First-principles data

The (001) surface of WV2O6 in P42/mnm (4.3 Å film) was studied in BEEF-vdW (remark: doubtful: it includes the strain energy of another functional's geometry), where its γ_surf equals 1.41 J/m^2. Within r²SCAN, the (101) surface of U2N2Te in I4/mmm (7.3 Å film) (remark: doubtful: it includes the strain energy of another functional's geometry) is found to have a γ_surf of 1.09 J/m^2. the (10-10) trigonal In3NiPd surface in P-3m1 (15.4 Å film) was studied in LDA (remark: doubtful: it includes the strain energy of another functional's geometry), where its γ_surf equals 1.56 J/m^2. Within BEEF-vdW, the (10-11) hexagonal Sn3Pd3Mg2 surface in P6_3/mcm (10.9 Å film) (remark: doubtful: it includes the strain energy of another functional's geometry) is found to have a γ_surf of 0.69 J/m^2. The (001) surface of KFeCl4 in P21/c (14.6 Å film) was studied in MACE-MPA-0 (machine-learned potential), where its γ_surf equals 0.04 J/m^2. Within PET-OMat-S (machine-learned potential), the (110) L21 AlMn2Ti surface (4.2 Å film) is found to have a γ_surf of 1.93 J/m^2. the (001) tetragonal Al3Mo5 surface in I4/mcm (11.1 Å film) was studied in HSE06 (remark: doubtful: it includes the strain energy of another functional's geometry), where its γ_surf equals 2.49 J/m^2. the (11-20) trigonal InCdRbCl6 surface in P312 (13.3 Å film) was studied in PET-OMAD-S+D3(BJ) (machine-learned potential), where its γ_surf equals 0.28 J/m^2. the (001) monoclinic VTi2C2 surface in C2/m (22.1 Å film) was studied in r²SCAN, where its γ_surf equals 2.59 J/m^2. the (010) monoclinic WCs2O2F4 surface in C2/m (6.1 Å film) was studied in r²SCAN+rVV10 (remark: doubtful: it includes the strain energy of another functional's geometry), where its γ_surf equals 0.29 J/m^2. Experiment gives Ga (Cmce) a mean surface energy of 0.767 J/m² (283 to 293 K). Within r²SCAN+rVV10, the (110) body-centered tetragonal Ga surface (18.0 Å film) is found to have a γ_surf of 0.75 J/m^2. the (010) monoclinic MoTa2HfC4 surface in C2/m (4.7 Å film) was studied in rMS-RPBEl (remark: doubtful: it includes the strain energy of another functional's geometry), where its γ_surf equals 3.20 J/m^2.